Task: estimate the r2SCAN meta-GGA result for C on the N sublattice at the Σ5 symmetric tilt grain boundary with (210) boundary plane and [001] tilt axis in rock-salt TiN (most open N substitutional site, solute coverage 1/0.80 nm⁻²) (remark: not checked against measurements).
Answer: segregation energy from a substitutional site in bulk TiN (negative if bound) 0.19 eV